{"formula": "Sr3O(CO4)", "sg": "I4/mcm", "xc": "HSE", "computed smallest direct band-gap energy Eg,dir [eV]": 6.60, "computed Eg^SOC [eV]": 6.58}
{"formula": "Sr2Pb2HoCu3O8", "sg": "P4/mmm", "xc": "HSE", "remark": "4f levels left out", "computed smallest direct band-gap energy Eg,dir [eV]": 2.21, "computed Eg^SOC [eV]": 2.18}
{"formula": "Cs3K2CuSb2", "sg": "R-3m", "xc": "HSE", "computed smallest direct band-gap energy Eg,dir [eV]": 2.15, "computed Eg^SOC [eV]": 1.71, "computed direct gap Eg,dir with spin-orbit coupling included [eV]": 1.98}
{"formula": "Rb3K(CO3)2", "sg": "P-3m1", "xc": "r²SCAN", "computed smallest direct band-gap energy Eg,dir [eV]": 4.00}